4H-SiC, O-on-C substitution (O_{C}), Wyckoff 2b site, 4-fold coordinated by Si, mean neighbour distance 1.88 Å / r²SCAN / unpaired electron number in the q = +2 state 0.0 / unpaired electron number in the q = +1 state 1 / unpaired electron number in the q = 0 state 0.0 / O local moment for q = +1 (PAW sphere) 0.05 Bohr magnetons